Crystal & Case & Functional & Remark & Result \\
\hline
CO2 on the (100) surface of rhodium & - & rev-vdW-DF2 & this method missed its lab check & adsorption energy E_ads (negative = bound) -0.43 eV; reaction energy to form it from the gases H2O, CH4 and H2 1.55 eV \\
adsorbed HBr on β-Si3N4(10-10) with surface densities of 4.5 nm⁻² NH2 and 4.5 nm⁻² NH & not dissociated, surface concentration 0.76E14 cm-2 & ωB97M-V//r2SCAN+rVV10 & not checked against measurements; at best metastable, as a reacted form is lower in r2SCAN+rVV10 & adsorption energy (negative if bound) -0.28 eV \\
Si2H6 adsorbate on a tetragonal MoSi2(112) slab with Si termination and a pre-existing Cl adlayer of 4.8 atoms nm⁻² & A = 1.24 nm² & rev-vdW-DF2 & this method missed its lab check on clean surfaces & adsorption energy E_ads (negative = bound) -0.32 eV; ΔE_ads relative to the clean surface (positive = weaker adsorption) 0.06 eV \\
cyclo[CH2CH2CH2CH2CH2CH2CHCH]/η2-CuAl(001), Al/Cu termination, axes b < c < a & - & RPBE//rev-vdW-DF2 & the same calculation in rev-vdW-DF2 missed its lab check & adsorption energy E_ads (negative = bound) -0.29 eV; formation energy referenced to gas-phase CH4 and H2 7.78 eV \\
Ir(2,4-pentanedionate)3 surface species on (100)-oriented iridium & acac: acetylacetonate & optB88-vdW//rev-vdW-DF2 & the same calculation in rev-vdW-DF2 missed its lab check & adsorption energy E_ads (negative = bound) -3.13 eV; reaction energy to form it from solid iridium and gaseous CH4, H2O and H2 13.54 eV \\
NO adsorbed on Ru(0001) precovered with 1.3 dmpd per nm² & 1.59 nm² cell, dmpd: 2,4-dimethylpentadienyl & r2SCAN+rVV10//rev-vdW-DF2 & the same calculation in rev-vdW-DF2 missed its lab check on clean surfaces & adsorption energy E_ads (negative = bound) -3.05 eV \\
Al(CH3CH(CH2)CH3)3 on Al-terminated NiAl(100) & - & RPBE//rev-vdW-DF2 & the same calculation in rev-vdW-DF2 missed its lab check; some starts fell apart, so it may be short-lived & adsorption energy E_ads (negative = bound) 0.15 eV; formation energy with Al(s), CH4(g) and H2(g) as reference states 9.80 eV \\
AlH3(N(CH3)3) adsorbed on Al-terminated θ-CuAl2(001) precovered with 1.1 hfac per nm² & 1.83 nm² cell, hfac: hexafluoroacetylacetonate & optB88-vdW//rev-vdW-DF2 & the same calculation in rev-vdW-DF2 missed its lab check on clean surfaces & adsorption energy E_ads (negative = bound) -1.98 eV \\